compound, space group, theory, formation energy [eV per atom]
BaMnRuAs2, P4/mmm, DFT-r2SCAN, -0.9
BaFe2GeP, I4mm, DFT-r2SCAN, -0.5
Y2Ni3Ge3Si2, C2, DFT-r2SCAN, -0.7
Li2CoRhS4, C2/c, DFT-r2SCAN, -0.9
Ca2PaSi6, P-3m1, DFT-r2SCAN, -0.4
MnH(NH2), Pma2, r2SCAN+rVV10, -0.2
La2MnGaO6, C2/m, r2SCAN+U, -3.0
SrInSiH, P3m1, r2SCANh, -0.4